Simulation summary

| formula | method | remark | result |
|---|---|---|---|
| Mo(110) on CaTiO3(100) (orthorhombic perovskite structure) | r²SCAN+rVV10 | - | interfacial distance 1.45 angstrom |
| RuS₂ (100) grown on AgLaOS (001) | r²SCAN+rVV10 with HSE06 band edges | - | valence-band edge of RuS₂ above that of AgLaOS -0.948 eV; conduction-band edge of RuS₂ above that of AgLaOS -1.59 eV |
| BiSe₂ (101̄) grown on Mg₃Sb₂ (101̄1) | r²SCAN+rVV10 with HSE06 band edges | - | valence-band edge of BiSe₂ above that of Mg₃Sb₂ -1.23 eV; conduction-band edge of BiSe₂ above that of Mg₃Sb₂ -0.802 eV |
| film of Ni₃N (101̄1) on InN (101̄0) | r²SCAN+rVV10 with HSE06 band edges | this method failed a lab check: a barrier's change between two metals on one substrate | electron injection barrier -0.509 eV; hole injection barrier 1.19 eV |
| Cu (111) on top of scheelite-structured CaWO₄ (001) | r²SCAN+rVV10 | this method failed a lab check: a work of adhesion's change between two substrates | reversible work per unit area to separate the interface into two free surfaces 0.520 J/m2; work of adhesion Wad (at most 2γ_metal) 0.523 J/m2; wetting angle 136 deg |
| PtSi (101)/TiSi (110) | r²SCAN+rVV10 | - | work per unit area to separate the interface into two free surfaces 2.73 J/m2; minimum atom–atom distance between film and substrate 2.32 angstrom; contact potential difference 1.02 eV |
| PtSeS/WSeTe van der Waals heterostructure | r²SCAN+rVV10 | unreliable, as it has next to no gap | areal binding energy 16.6 meV/Å²; interlayer distance 3.58 angstrom; dipole-induced potential step at the interface 0.297 eV |
| Ca₂Si (100) grown on MgTa₂O₆ (100) | r²SCAN+rVV10 with HSE06 band edges | - | valence-band edge of Ca₂Si above that of MgTa₂O₆ 4.41 eV; conduction-band edge of Ca₂Si above that of MgTa₂O₆ 0.646 eV |
| Pm-3m RuAl(110) on R-3c Al2O3(01-12) | r²SCAN+rVV10 | this method failed a lab check: work of separation | work per unit area to separate the interface into two free surfaces 1.37 J/m2 |
| film of TiB₂ (0001) on Ba₄As₂O (001) | r²SCAN+rVV10 with HSE06 band edges | this method failed a lab check: a barrier's change between two metals on one substrate | electron injection barrier 0.918 eV; hole injection barrier 0.215 eV |
| AlGaAs₂ (001)/Ir interface | r2SCAN | - | areal energy density of the interface 0.812 J/m2 |
| Sr₃Ta on top of amorphous HfO₂ | r2SCAN | a learned potential made the glass; this method failed a lab check: effective work function on HfO₂ | effective work function 3.30 eV |
| Im-3m Na(100) on P4/mmm TiAl(001) | r²SCAN+rVV10 | - | work per unit area to separate the interface into two free surfaces 1.34 J/m2; minimum atom–atom distance between film and substrate 3.13 angstrom; contact potential difference -2.02 eV |
| monolayer HfS2 on Ru(0001) | r²SCAN+rVV10 with HSE06 band edges | this method failed a lab check: a barrier's change between two contacts, against spectra | electron injection barrier 0.332 eV; hole injection barrier 1.72 eV |
| InOCl on MoO3 | HSE06 with r²SCAN's spin-orbit shift | - | calculated band gap Eg of MoO₃ 3.04 eV; calculated band gap Eg of InOCl 4.25 eV |
| Cl in Ag at 750 K | r2SCAN | - | grain boundary segregation free energy -0.470 eV; most negative segregation energy -0.677 eV; lattice volume expansion per solute atom 6.50 Å3 |